Simulation summary

Task: estimate the r²SCAN result for Be2AgCl6 (space group C2/c, no. 15).
Answer: energy of formation -1.21 eV/atom